First-principles data

With SG4, we obtain for NbVNi<sub>4</sub> (space group Cmmm, no. 65) a N(E) within ~0.4 eV of E<sub>F</sub> of 0.749 states/eV per atom.